Crystal & Space group & Case & Method & Computed widest band gap in the vicinity of the Fermi level [eV] & Computed occupied-unoccupied gap [eV] \\
\hline
K2Te3 & Pnma & Se substituting for Te (6-fold site), 1 in 24 & HSE06 & 1.187 & 1.187 \\